Calculations on a (210) slab of monoclinic Sr2BN2I [P2_1/m, monoclinic] (top layer 2 N, then SrN2) with r2SCAN yield an energy of occupied surface states above the valence band maximum of 0.30 eV and a mean of the two principal surface stresses (tension positive) of -0.1 N/m.

Calculations on a (110) slab of pyrite-type PtP2 (top layer P, then Pt2P2) with r2SCAN yield an energy of occupied surface states above the valence band maximum of 0.32 eV, a depth of empty surface states below the conduction band minimum of 0.83 eV and a mean of the two principal surface stresses (tension positive) of 1.5 N/m.

Calculations on a (011) slab of monoclinic BaTeO3 [P2_1/m, monoclinic] (top layer Te, then O) with r2SCAN yield an energy of occupied surface states above the valence band maximum of 0.19 eV and a mean of the two principal surface stresses (tension positive) of 0.2 N/m.

Calculations on a (210) slab of cubic SnS2 [Fd-3m, cubic] (top layer 0.5 S (out of SnS2), then SnS1.5 (out of SnS2) and SnS2) with r2SCAN yield an energy of occupied surface states above the valence band maximum of 0.50 eV and a mean of the two principal surface stresses (tension positive) of -0.2 N/m.

With r2SCAN, we obtain for the (101) surface of Cs2WO4 [Pnma] (ending in O over O) an energy of occupied surface states above the valence band maximum of 0.63 eV, a depth of empty surface states below the conduction band minimum of 0.16 eV and a mean of the two principal surface stresses (tension positive) of 0.0 N/m.

Calculations on the (001) surface of ScCrO3 [Pnma] (ending in O over 2 O and Sc) with r2SCAN+U yield an energy of occupied surface states above the valence band maximum of 0.22 eV, a depth of empty surface states below the conduction band minimum of 0.93 eV and a mean of the two principal surface stresses (tension positive) of 4.6 N/m.

Calculations on a (201) slab of tetragonal Ca2GeB2O7 [P-42_1m, tetragonal] (top layer O, then O, O and B) with r2SCAN yield an energy of occupied surface states above the valence band maximum of 0.19 eV, a depth of empty surface states below the conduction band minimum of 0.16 eV and a mean of the two principal surface stresses (tension positive) of 1.0 N/m.

With r2SCAN, we obtain for the (0001) surface of ScCrS3 [R-3] (ending in Cr over 3 S) an energy of occupied surface states above the valence band maximum of 0.27 eV and a mean of the two principal surface stresses (tension positive) of 0.5 N/m.

Calculations on the (001) surface of SrPO3F [P21/c] (ending in O over OF) with r2SCAN yield an energy of occupied surface states above the valence band maximum of 0.46 eV, a depth of empty surface states below the conduction band minimum of 0.10 eV and a mean of the two principal surface stresses (tension positive) of 0.6 N/m.

Calculations on a (100) slab of orthorhombic InYBa2S5 [Cmc2_1, orthorhombic] (top layer InYBa2S5, then InYBa2S5) with r2SCAN+rVV10 yield an energy of occupied surface states above the valence band maximum of 0.29 eV and a mean of the two principal surface stresses (tension positive) of 0.0 N/m.

With r2SCAN, we obtain for a (100) slab of tetragonal Fe8Ba6S15 [I4/m, tetragonal] (top layer S, then half a layer of Ba, 2 S and 2 Fe) an energy of occupied surface states above the valence band maximum of 0.12 eV and a mean of the two principal surface stresses (tension positive) of 0.8 N/m.

Calculations on a (10-1) slab of monoclinic Ta2SrO6 [C2/m, monoclinic] (top layer O, then O and Ta) with r2SCAN yield an energy of occupied surface states above the valence band maximum of 0.78 eV and a mean of the two principal surface stresses (tension positive) of 1.8 N/m.

With r2SCAN, we obtain for a (11-20) slab of hexagonal Tb3WO9B [P6_3, hexagonal] (top layer Tb, then TbO2) (remark: 4f levels left out) an energy of occupied surface states above the valence band maximum of 0.17 eV and a mean of the two principal surface stresses (tension positive) of -0.1 N/m.

With r2SCAN, we obtain for a (31-42) slab of β-Ba3YB3O9 (top layer Ba (out of Ba3B3O4), then O, half a layer of O, half a layer of O, Ba2B3O4 (out of Ba3B3O4) and O) an energy of occupied surface states above the valence band maximum of 0.62 eV, a depth of empty surface states below the conduction band minimum of 1.35 eV and a mean of the two principal surface stresses (tension positive) of 0.1 N/m.

Calculations on a (001) slab of orthorhombic Na2S2O6·2H2O [Pnma, orthorhombic] (top layer 2 H, then O) with r2SCAN yield an energy of occupied surface states above the valence band maximum of 0.28 eV, a depth of empty surface states below the conduction band minimum of 0.15 eV and a mean of the two principal surface stresses (tension positive) of 0.3 N/m.

Calculations on a (111) slab of triclinic Cu5O10As2 [P-1, triclinic] (top layer O, then O) with r2SCAN yield an energy of occupied surface states above the valence band maximum of 0.11 eV and a mean of the two principal surface stresses (tension positive) of 0.4 N/m.

With r2SCAN, we obtain for a (10-10) slab of hexagonal Ti4Y2Ba6O17 [P6_3/mmc, hexagonal] (top layer Ba2O4 (out of Ba4Ti4O6), then 2 O, Ba2Ti4O2 (out of Ba4Ti4O6) and 8 O) an energy of occupied surface states above the valence band maximum of 1.14 eV, a depth of empty surface states below the conduction band minimum of 1.15 eV and a mean of the two principal surface stresses (tension positive) of 0.7 N/m.

Calculations on the (0001) surface of ZnIrF6 [R-3] (ending in half a plane of Zn over 3 F) with r2SCAN yield an energy of occupied surface states above the valence band maximum of 0.19 eV and a mean of the two principal surface stresses (tension positive) of -1.2 N/m.

Calculations on a (010) slab of monoclinic W2NdKO8 [C2/m, monoclinic] (top layer Nd, then 2 O and W) with r2SCAN (remark: 4f levels left out) yield an energy of occupied surface states above the valence band maximum of 0.21 eV, a depth of empty surface states below the conduction band minimum of 0.15 eV and a mean of the two principal surface stresses (tension positive) of -0.2 N/m.

With r2SCAN, we obtain for a (110) slab of orthorhombic MoCu2O4 [Fddd, orthorhombic] (top layer O, then Cu2MoO2) an energy of occupied surface states above the valence band maximum of 0.13 eV and a mean of the two principal surface stresses (tension positive) of -0.1 N/m.

Calculations on the (010) surface of SrCaCu(PO4)2 [P-1] (ending in O (out of SrO) over PO (out of CaPO2), O, CaO (out of CaPO2), O, Sr (out of SrO) and Cu) with r2SCAN yield an energy of occupied surface states above the valence band maximum of 1.28 eV and a mean of the two principal surface stresses (tension positive) of 0.0 N/m.

Calculations on a (011) slab of orthorhombic NbBa3P3O [Pnma, orthorhombic] (top layer BaP, then BaP and NbO) with r2SCAN+rVV10 yield an energy of occupied surface states above the valence band maximum of 0.42 eV and a mean of the two principal surface stresses (tension positive) of 0.0 N/m.

Calculations on a (110) slab of monoclinic ZrGe2O6 [C2/c, monoclinic] (top layer GeO2, then O) with r2SCAN yield an energy of occupied surface states above the valence band maximum of 0.24 eV, a depth of empty surface states below the conduction band minimum of 0.41 eV and a mean of the two principal surface stresses (tension positive) of 1.5 N/m.

Calculations on a (010) slab of orthorhombic CuAgPO4 [Pbca, orthorhombic] (top layer AgCuO2, then O) with r2SCAN yield an energy of occupied surface states above the valence band maximum of 0.29 eV, a depth of empty surface states below the conduction band minimum of 0.42 eV and a mean of the two principal surface stresses (tension positive) of 0.3 N/m.

With r2SCAN, we obtain for a (10-11) slab of rhombohedral CdBa2B6O12 [R-3, rhombohedral] (top layer O, then O) an energy of occupied surface states above the valence band maximum of 0.56 eV and a mean of the two principal surface stresses (tension positive) of -0.3 N/m.

With r2SCAN, we obtain for a (20-1) slab of monoclinic PdGdKO3 [C2/m, monoclinic] (top layer O, then K) an energy of occupied surface states above the valence band maximum of 0.13 eV and a mean of the two principal surface stresses (tension positive) of 0.1 N/m.

With r2SCAN, we obtain for a (100) slab of monoclinic La2Si3O9 [C2/m, monoclinic] (top layer O, then LaO) an energy of occupied surface states above the valence band maximum of 0.31 eV, a depth of empty surface states below the conduction band minimum of 0.40 eV and a mean of the two principal surface stresses (tension positive) of 1.5 N/m.

With r2SCAN+U, we obtain for a (110) slab of inverse trirutile WCr2O6 [P4_2/mnm, tetragonal] (top layer O (out of 3 O), then 2 O (out of 3 O) and Cr4W2O6) an energy of occupied surface states above the valence band maximum of 0.27 eV and a mean of the two principal surface stresses (tension positive) of 0.6 N/m.

With r2SCAN, we obtain for a (01-12) slab of rhombohedral CuLuO2 [R-3m, rhombohedral] (top layer O, then LuCu) an energy of occupied surface states above the valence band maximum of 0.18 eV and a mean of the two principal surface stresses (tension positive) of 0.4 N/m.

With r2SCAN, we obtain for a (11-1) slab of M'-TaYO4 (top layer O, then 2 O) an energy of occupied surface states above the valence band maximum of 0.26 eV and a mean of the two principal surface stresses (tension positive) of 2.5 N/m.

With r2SCAN, we obtain for a (001) slab of monoclinic K2NaCoC6N6 [P2_1/c, monoclinic] (top layer N, then K and C) an energy of occupied surface states above the valence band maximum of 0.21 eV and a mean of the two principal surface stresses (tension positive) of -0.1 N/m.

With r2SCAN+rVV10, we obtain for a (110) slab of tetragonal HgAg2I4 (top layer half a layer of AgI2, then I) an energy of occupied surface states above the valence band maximum of 0.20 eV and a mean of the two principal surface stresses (tension positive) of 0.1 N/m.